ordered Mg<sub>0.8</sub>Zn<sub>0.2</sub>Se<sub>0.2</sub>Te<sub>0.8</sub> in Cm, +0.75% (001) biaxial strain; HSE; distance from Zn to its farthest first-shell neighbor: 2.694 Å; (001) out-of-plane strain: -0.813 %
wurtz-stannite copper zinc silicon sulfide, +0.75% [001] uniaxial strain; HSE; distance from Zn to its farthest first-shell neighbor: 2.383 Å
ordered Hg<sub>0.25</sub>Zn<sub>0.75</sub>S<sub>0.25</sub>Se<sub>0.75</sub> in Cm, -1.2% (001) biaxial strain; r²SCAN; distance from Zn to its farthest first-shell neighbor: 2.476 Å; (001) out-of-plane strain: 1.318 %